First-principles data

ωB97M-V/C-PCM//B3LYP-D4 gives the aqueous cleavage of the Si-N bond of Si(OH)3-NH2 (a cluster model of silicon nitride) by F⁻ (2 further explicit waters, etchant at 1 mol/L, an alternative to the lowest path found, associative path) (remark: this method missed its lab check; ωB97M-V's Si-N barriers are far below those from measured etch rates) a maximum Gibbs energy rise from the reactants or any minimum to a later transition state at 25 °C of 35.4 kJ/mol.
PBE0-D3(BJ)/SMD//B3LYP-D4 gives the aqueous cleavage of the Si-O bond of Si(OSiH3)(OH)2-OH (a cluster model of SiO2) by H3PO4 (3 further explicit waters, etchant at 1 mol/L, associative path) (remark: this method missed its lab check) a maximum Gibbs energy rise from the reactants or any minimum to a later transition state at 25 °C of 54.0 kJ/mol and a log10 of the per-bond transition state theory rate in s⁻¹ at 25 °C in 1 M etchant of 3.3.
ωB97M-V/C-PCM//B3LYP-D4 predicts that the aqueous cleavage of the P-O bond of PO(OH)2-OSi(OH)3 (a cluster model of phosphosilicate glass) by water (3 further explicit waters, in pure water, an alternative to the lowest path found, direct path with no adduct) (remark: this method missed its lab check) has a maximum Gibbs energy rise from the reactants or any minimum to a later transition state at 25 °C of 164.9 kJ/mol.
ωB97M-V/SMD//B3LYP-D4 gives the aqueous oxidation of the Si-C bond of SiF3-CH3 (a cluster model of a low-k organosilicate) by HO2⁻ (1 M etchant, +3 explicit H2O, multi-step oxidation) (remark: this method missed its lab check; B3LYP-D4 and ωB97M-V disagree, so the saddle may be misplaced; probably too high, as this functional overestimates saddles with a long O-O bond) a Gibbs free energy of activation ΔG‡ at 25 °C for the greatest climb from the reactants or any previously reached minimum (whether or not on the path) of 134.8 kJ/mol, a log10 of the per-bond transition state theory rate in s⁻¹ at 25 °C in 1 M etchant of -10.8 and a log10 of the dilute-limit bimolecular TST rate constant per bond in M⁻¹ s⁻¹ at 25 °C of -3.6.
ωB97M-V/SMD//B3LYP-D4 predicts that the H₃O⁺-assisted cleavage of the Si-Si bond in the silicon model cluster Si(OH)₃-SiH₃ by HF in water (explicit solvation by 3 extra waters, 1 molar etchant in preassociated form, associative channel) (remark: this method missed its lab check) has a maximum Gibbs energy rise from the reactants or any minimum to a later transition state at 25 °C of 94.3 kJ/mol and a per-bond log10 TST rate (rate in s⁻¹) for 1 M preassociated etchant at T = 25 °C of -3.7.
ωB97M-V/C-PCM//B3LYP-D4 gives the aqueous cleavage of the Hf-N bond of Hf(NH2)3-NHHf(NH2)3 (a cluster model of a nitrogen-rich nitride of Hf) by OH⁻ (1 M etchant, +3 explicit H2O, hydrolytic cleavage) (remark: this method missed its lab check; the metal has fewer neighbors than in many solids, so may react far more easily than its film; the metal may hold too few waters; ωB97M-V's barriers on metals are below measured ones; forms with a further bridge, which can be much lower, were left out) a maximum Gibbs energy rise from the reactants or any minimum to a later transition state at 25 °C of 53.7 kJ/mol and a log10 of the per-bond transition state theory rate in s⁻¹ at 25 °C in 1 M etchant of 3.4.
ωB97M-V/SMD//B3LYP-D4 gives acid-promoted hydrolysis of the Si–C linkage in Si(OH)₃–CH(SiH₃)₂ (model compound for SiC or SiCO) with aqueous H₃O⁺ (3 extra explicit H2O, [etchant] = 1 M, dissociative mechanism) (remark: this method missed its lab check; probably too high, as the hydronium must stay beside the bond) a maximum Gibbs energy rise from the reactants or any minimum to a later transition state at 25 °C of 178.1 kJ/mol, a log10 of the per-bond transition state theory rate in s⁻¹ at 25 °C in 1 M etchant of -18.4 and a log10 of the dilute-limit bimolecular TST rate constant per bond in M⁻¹ s⁻¹ at 25 °C of -18.4.
ωB97M-V/SMD//B3LYP-D4 gives the hydrolysis of the Si–H bond of SiHF₂-H in water (microsolvated by 3 additional waters, in pure water, associative channel) (remark: this method missed its lab check) a maximum Gibbs energy rise from the reactants or any minimum to a later transition state at 25 °C of 66.2 kJ/mol and a log10 of the per-bond transition state theory rate in s⁻¹ at 25 °C in pure H2O of 1.2.
LC-ωPBE-D3(BJ)/SMD//B3LYP-D4 gives the aqueous cleavage of the B-O bond of B(OH)F-OSi(OH)3 (a cluster model of borosilicate glass) by water (helped by H3PO4) (3 further explicit waters, etchant at 1 mol/L, associative path) (remark: this method missed its lab check) a Gibbs free energy of activation ΔG‡ at 25 °C for the greatest climb from the reactants or any previously reached minimum (whether or not on the path) of 62.4 kJ/mol and a log10 of the per-bond transition state theory rate in s⁻¹ at 25 °C in 1 M etchant of 1.9.
r²SCAN-D4/SMD//B3LYP-D4 predicts that the aqueous cleavage of the Hf-N bond of Hf(NH2)3-NHHf(NH2)3 (a cluster model of a nitrogen-rich nitride of Hf) by HF with H3O⁺ (3 further explicit waters, etchant at 1 mol/L, its parts already together, a path on which the metal first binds the new group) (remark: this method missed its lab check; the metal has fewer neighbors than in many solids, so may react far more easily than its film; the metal may hold too few waters; ωB97M-V's barriers on metals are below measured ones; forms with a further bridge, which can be much lower, were left out) has a maximum Gibbs energy rise from the reactants or any minimum to a later transition state at 25 °C of 38.1 kJ/mol and a per-bond log10 TST rate (rate in s⁻¹) for 1 M preassociated etchant at T = 25 °C of 6.1.
ωB97M-V/SMD//B3LYP-D4 predicts that the aqueous-phase reaction of HF₂⁻ with SiHF₂-SiH₃ (Si cluster model) that breaks the Si-Si bond (3 additional explicit water molecules, 1 M etchant, associative mechanism) (remark: this method missed its lab check) has a maximum Gibbs energy rise from the reactants or any minimum to a later transition state at 25 °C of 62.2 kJ/mol, a log10 of the per-bond transition state theory rate in s⁻¹ at 25 °C in 1 M etchant of 1.9 and a log10 of the dilute-limit bimolecular TST rate constant per bond in M⁻¹ s⁻¹ at 25 °C of 3.3.
DLPNO-CCSD(T)/CBS//B3LYP-D4 plus ωB97M-V/SMD solvation predicts that the attack of two HF molecules in water that cleaves the Si–O bond of Si(OH)F₂-OSiH₃ (a molecular model of SiO₂) (explicit solvation by 3 extra waters, 1 molar etchant in preassociated form, associative channel) (remark: this method missed its lab check) has a maximum Gibbs energy rise from the reactants or any minimum to a later transition state at 25 °C of 47.0 kJ/mol and a per-bond log10 TST rate (rate in s⁻¹) for 1 M preassociated etchant at T = 25 °C of 4.6.
LC-ωPBE-D3(BJ)/SMD//B3LYP-D4 gives the aqueous cleavage of the Si-O bond of Si(OH)-O at a corner of the prism Si6O9, on the edge between its two triangles, whose other corners bear H (a cluster model of SiO2) by HF with H3O⁺ (3 further explicit waters, etchant at 1 mol/L, its parts already together, a second alternative to the lowest path found, associative path) (remark: this method missed its lab check) a maximum Gibbs energy rise from the reactants or any minimum to a later transition state at 25 °C of 75.0 kJ/mol.
r²SCAN-D4/SMD//B3LYP-D4 gives the HF-induced Si-Si cleavage of the SiGe model cluster SiH₂(OH)-Si(SiH₃)₂GeH₃ in water (3 additional explicit water molecules, 1 M etchant, associative mechanism) (remark: this method missed its lab check) a maximum Gibbs energy rise from the reactants or any minimum to a later transition state at 25 °C of 57.4 kJ/mol and a log10 of the per-bond transition state theory rate in s⁻¹ at 25 °C in 1 M etchant of 2.7.
ωB97M-V/SMD//B3LYP-D4 predicts that the solution-phase Si-Si bond oxidation of Si(SiH₃)₂F-SiH₃ (Si cluster model, oxidizer: H₂O₂, solvent: water) (1 M etchant, +3 explicit H2O, multi-step oxidation) (remark: this method missed its lab check) has a maximum Gibbs energy rise from the reactants or any minimum to a later transition state at 25 °C of 73.3 kJ/mol, a log10 of the per-bond transition state theory rate in s⁻¹ at 25 °C in 1 M etchant of 0.0 and a log10 of the dilute-limit bimolecular TST rate constant per bond in M⁻¹ s⁻¹ at 25 °C of 0.0.
LC-ωPBE-D3(BJ)/SMD//B3LYP-D4 gives oxidative attack by aqueous peroxyacetic acid on the Ge–H bond of the Ge model cluster GeH(GeH₃)F-H (1 M etchant, +3 explicit H2O, multi-step oxidation) (remark: this method missed its lab check; B3LYP-D4 and ωB97M-V disagree, so the saddle may be misplaced; ωB97M-V's barriers for Ge and SiGe are far above those from measured etch rates) a maximum Gibbs energy rise from the reactants or any minimum to a later transition state at 25 °C of 156.2 kJ/mol and a log10 of the per-bond transition state theory rate in s⁻¹ at 25 °C in 1 M etchant of -14.6.
LC-ωPBE-D3(BJ)/SMD//B3LYP-D4 gives the aqueous cleavage of the Si-C bond of Si(OSiH3)2(OH)-CH3 (a cluster model of a low-k organosilicate) by HF2⁻ (3 further explicit waters, etchant at 1 mol/L, associative path) (remark: this method missed its lab check) a maximum Gibbs energy rise from the reactants or any minimum to a later transition state at 25 °C of 166.0 kJ/mol and a log10 of the per-bond transition state theory rate in s⁻¹ at 25 °C in 1 M etchant of -16.3.
r²SCAN-D4/SMD//B3LYP-D4 gives Si–Si cleavage through HF-assisted water attack on Si(SiH₃)₂(OH)-SiH₃ (a molecular model of silicon) in aqueous solution (3 additional explicit water molecules, 1 M etchant, associative mechanism) (remark: this method missed its lab check) a maximum Gibbs energy rise from the reactants or any minimum to a later transition state at 25 °C of 122.5 kJ/mol and a log10 of the per-bond transition state theory rate in s⁻¹ at 25 °C in 1 M etchant of -8.7.
ωB97M-V/SMD//B3LYP-D4 predicts that H₃PO₄-mediated Al–N bond scission in the AlN model cluster Al(OH)₂(H₂O)-NHAl(OH)₂(H₂O) in water (3 added explicit waters, c(etchant) = 1 mol/L, via initial addition of the new group to the metal) (remark: this method missed its lab check; the metal has fewer neighbors than in many solids, so may react far more easily than its film; the metal may hold too few waters; ωB97M-V's barriers on metals are below measured ones; forms with a further bridge, which can be much lower, were left out) has a maximum Gibbs energy rise from the reactants or any minimum to a later transition state at 25 °C of 54.6 kJ/mol and a log10 of the per-bond transition state theory rate in s⁻¹ at 25 °C in 1 M etchant of 3.2.
PBE0-D3(BJ)/SMD//B3LYP-D4 gives the aqueous reaction Si(NHSiH₃)(NH₂)₂-NH₂ + OH⁻ (Si–N scission, SiN_x cluster model) (3 additional explicit water molecules, 1 M etchant, associative mechanism) (remark: this method missed its lab check; ωB97M-V's Si-N barriers are far below those from measured etch rates) a maximum Gibbs energy rise from the reactants or any minimum to a later transition state at 25 °C of 64.5 kJ/mol and a log10 of the per-bond transition state theory rate in s⁻¹ at 25 °C in 1 M etchant of 1.5.
PBE0-D3(BJ)/SMD//B3LYP-D4 gives the hydrolysis of Si(NH₂)₂(OH)-OSiH₃ (a SiON cluster model) at the Si-O bond by liquid water (microsolvated by 3 additional waters, in pure water, associative channel) (remark: this method missed its lab check; probably overstates the barrier, as another protonated group would leave first) a Gibbs free energy of activation ΔG‡ at 25 °C for the greatest climb from the reactants or any previously reached minimum (whether or not on the path) of 69.8 kJ/mol and a log10 of the per-bond transition state theory rate in s⁻¹ at 25 °C in pure H2O of 0.6.
r²SCAN-D4/SMD//B3LYP-D4 gives the aqueous cleavage of the Si-N bond of SiF3-NHSiH3 (a cluster model of silicon nitride) by water (3 further explicit waters, in pure water, associative path) (remark: this method missed its lab check; ωB97M-V's Si-N barriers are far below those from measured etch rates) a maximum Gibbs energy rise from the reactants or any minimum to a later transition state at 25 °C of 23.8 kJ/mol and a log10 of the per-bond transition state theory rate in s⁻¹ at 25 °C in pure H2O of 8.6.
LC-ωPBE-D3(BJ)/SMD//B3LYP-D4 predicts that HCl-mediated In–P bond scission in the InP model cluster InCl₂(H₂O)-PH₂ in water (3 extra explicit H2O, [preassociated etchant] = 1 M, via initial coordination of the entering group to the metal) (remark: this method missed its lab check; the metal has fewer neighbors than in many solids, so may react far more easily than its film; the metal may hold too few waters; ωB97M-V's barriers on metals are below measured ones) has a maximum Gibbs energy rise from the reactants or any minimum to a later transition state at 25 °C of 35.1 kJ/mol and a per-bond log10 TST rate (rate in s⁻¹) for 1 M preassociated etchant at T = 25 °C of 6.6.
DLPNO-CCSD(T)/CBS//B3LYP-D4 plus ωB97M-V/SMD solvation gives the aqueous reaction Si(NH₂)₂NH(SiH₂NH) (ring cluster model of silicon nitride) + OH⁻ with Si–N cleavage at Si(NH₂)₂-NH (3 additional explicit water molecules, 1 M etchant, associative mechanism) (remark: this method missed its lab check; ωB97M-V's Si-N barriers are far below those from measured etch rates) a maximum Gibbs energy rise from the reactants or any minimum to a later transition state at 25 °C of 60.0 kJ/mol and a log10 of the per-bond transition state theory rate in s⁻¹ at 25 °C in 1 M etchant of 2.3.
PBE0-D3(BJ)/SMD//B3LYP-D4 gives water-induced Si–Cl bond scission in the Si(SiH₃)₃–Cl cluster model of post-halogen-etch Si in aqueous media (microsolvated by 3 additional waters, in pure water, associative channel) (remark: this method missed its lab check) a maximum Gibbs energy rise from the reactants or any minimum to a later transition state at 25 °C of 28.2 kJ/mol and a log10 of the per-bond transition state theory rate in s⁻¹ at 25 °C in pure H2O of 7.9.
r²SCAN-D4/SMD//B3LYP-D4 gives the aqueous cleavage of the Si-Si bond of SiH2(OH)-SiH2CH3 (a cluster model of carbon-doped silicon) by HF2⁻ (3 additional explicit water molecules, 1 M etchant, associative mechanism) (remark: this method missed its lab check) a maximum Gibbs energy rise from the reactants or any minimum to a later transition state at 25 °C of 84.1 kJ/mol and a log10 of the per-bond transition state theory rate in s⁻¹ at 25 °C in 1 M etchant of -1.9.
LC-ωPBE-D3(BJ)/SMD//B3LYP-D4 predicts that HCl-mediated Y–O bond scission in the Y₂O₃ model cluster Y(OH)₂(H₂O)-OY(OH)₂(H₂O) in water (3 extra explicit H2O, [preassociated etchant] = 1 M, via initial coordination of the entering group to the metal) (remark: this method missed its lab check; the metal has fewer neighbors than in many solids, so may react far more easily than its film; the metal may hold too few waters; ωB97M-V's barriers on metals are below measured ones; forms with a further bridge, which can be much lower, were left out) has a maximum Gibbs energy rise from the reactants or any minimum to a later transition state at 25 °C of 50.6 kJ/mol and a per-bond log10 TST rate (rate in s⁻¹) for 1 M preassociated etchant at T = 25 °C of 3.9.
ωB97M-V/C-PCM//B3LYP-D4 gives aqueous Si-Cl scission on post-halogen-etch Si (SiH(SiH₃)₂-Cl cluster) with F⁻ as the attacking species (3 additional explicit H₂O, etchant at 1 mol L⁻¹, alternative pathway (associative) rather than the lowest found) (remark: this method missed its lab check; rough, as a constrained structure stands in for a saddle) a maximum Gibbs energy rise from the reactants or any minimum to a later transition state at 25 °C of 37.3 kJ/mol.
ωB97M-V/SMD//B3LYP-D4 gives the Si–O bond-breaking step in the wet etching of SiO₂ (modeled by the Si(OH)₃-OSiH₃ cluster) by aqueous HF with acetic acid (explicit solvation by 3 extra waters, 1 molar etchant in preassociated form, associative channel) (remark: this method missed its lab check) a maximum Gibbs energy rise from the reactants or any minimum to a later transition state at 25 °C of 46.2 kJ/mol and a per-bond log10 TST rate (rate in s⁻¹) for 1 M preassociated etchant at T = 25 °C of 4.7.
PBE0-D3(BJ)/SMD//B3LYP-D4 predicts that the Ge wet-etch step modeled by Ge-Ge cleavage of the Ge(GeH₃)(OH)₂-GeH₃ cluster with HF in water (3 additional explicit water molecules, 1 M etchant, associative mechanism) (remark: this method missed its lab check; ωB97M-V's barriers for Ge and SiGe are far above those from measured etch rates) has a maximum Gibbs energy rise from the reactants or any minimum to a later transition state at 25 °C of 127.1 kJ/mol and a log10 of the per-bond transition state theory rate in s⁻¹ at 25 °C in 1 M etchant of -9.5.
PBE0-D3(BJ)/SMD//B3LYP-D4 gives the aqueous cleavage of the Si-H bond of Si(SiH3)3-H (a cluster model of silicon) by OH⁻ with N(CH3)4⁺ (3 further explicit waters, etchant at 1 mol/L, its parts already together, associative path) (remark: this method missed its lab check) a maximum Gibbs energy rise from the reactants or any minimum to a later transition state at 25 °C of 72.1 kJ/mol and a per-bond log10 TST rate (rate in s⁻¹) for 1 M preassociated etchant at T = 25 °C of 0.2.
r²SCAN-D4/SMD//B3LYP-D4 gives HF-assisted hydrolysis of the Si–O bond in the SiO₂ cluster model Si(OSiH₃)F₂-OSiH₃ in aqueous solution (3 additional explicit H₂O, etchant at 1 mol L⁻¹, alternative pathway (associative) rather than the lowest found) (remark: this method missed its lab check) a maximum Gibbs energy rise from the reactants or any minimum to a later transition state at 25 °C of 55.5 kJ/mol.